RbAu₃Al₄(001) surface (space group P4/mmm, No. 123) by DFT-r2SCAN => specific surface energy 0.36 J/m2
Fe2NiB (space group Pnma), (021) surface by DFT-r2SCAN => specific surface energy 2.55 J/m2
cotunnite-type BaI₂(102) surface by r2SCAN+rVV10 => specific surface energy 0.31 J/m2
BaAgTeF (space group P4/nmm), (111) surface by r2SCAN+rVV10 => specific surface energy 0.68 J/m2
KSiH3 (space group Pnma), (010) surface by r2SCAN+rVV10 => specific surface energy 0.26 J/m2
Ce₁₁O₂₀(013̄) surface (space group P1̄, No. 2) by DFT-r2SCAN => specific surface energy 0.83 J/m2
Na₂Se₂(213̄0) surface (space group P6₃/mmc, No. 194) by DFT-r2SCAN => specific surface energy 0.36 J/m2
Pb₂O₃(100) surface (space group P2₁/c, No. 14) by DFT-r2SCAN => specific surface energy 0.41 J/m2
ZrPd₃In₂(0001) surface (space group P3̄m1, No. 164) by DFT-r2SCAN => specific surface energy 1.00 J/m2
tetragonal Ta₅Si₃(001) surface by DFT-r2SCAN => specific surface energy 2.36 J/m2
Li₂ZrWO₆(112̄6) surface (space group R3, No. 146) by DFT-r2SCAN => specific surface energy 1.36 J/m2
Rb₂HfO₃(011) surface (space group Pnma, No. 62) by DFT-r2SCAN => specific surface energy 0.39 J/m2
Sc₆CN₂(100) surface (space group C2/m, No. 12) by DFT-r2SCAN => specific surface energy 1.28 J/m2
RbPO2F2 (space group Pnma), (100) surface by DFT-r2SCAN => specific surface energy 0.18 J/m2
Ag2GeO3 (space group P212121), (001) surface by DFT-r2SCAN => specific surface energy 0.76 J/m2
Mn₆Co₆Ga₃Ge(112̄3) surface (space group R3m, No. 160) by DFT-r2SCAN => specific surface energy 2.02 J/m2
VSbO4 (space group Pbcn), (110) surface by r2SCAN+rVV10 => specific surface energy 0.30 J/m2
HfZr₇(100) surface (space group Immm, No. 71) by DFT-r2SCAN => specific surface energy 1.93 J/m2
Pd2InAs (space group P21/c), (230) surface by DFT-r2SCAN => specific surface energy 1.01 J/m2
double perovskite Sr₂AlNbO₆(311) surface by DFT-r2SCAN => specific surface energy 1.39 J/m2
B2 NiSi(100) surface, no spin by DFT-r2SCAN => specific surface energy 0.41 J/m2
In₄SnSe₈(011̄2) surface (space group R3m, No. 160) by r2SCAN+rVV10 => specific surface energy 0.30 J/m2
Ta₄NbB₆(081) surface (space group Cmmm, No. 65) by DFT-r2SCAN => specific surface energy 3.21 J/m2
MgZnS₂(113) surface (space group P4̄m2, No. 115) by r2SCAN+rVV10 => specific surface energy 0.90 J/m2